Within PET-OMat-S (machine-learned potential), Fe2P-type GePt2 [P-62m] is found to have a volume of 15.9 Å³/atom.